{"formula": "Sn2S", "sg": "Cmcm, No. 63", "xc": "optB86b-vdW", "net magnetic moment μ [μB/atom]": 0.00}
{"formula": "CaIn2", "sg": "P63/mmc", "case": "(20-23) surface", "xc": "r2SCAN+rVV10", "E_vac − E_F [eV]": 3.78}
{"formula": "AlHg2AgS4", "sg": "I-4, No. 82", "xc": "DD-r2SCANH with spin-orbit coupling", "DD-r2SCANH minimum direct gap minus fundamental gap [eV]": 0.00}
{"formula": "ZrSc3N4", "sg": "Cmmm, No. 65", "xc": "r2SCAN", "mass per unit volume [g cm⁻³]": 5.08, "formation energy with respect to competing phases [meV atom⁻¹]": -1, "cohesive energy of the solid [eV per atom]": 6.77, "total DOS at the Fermi energy [per eV per atom]": 0.15}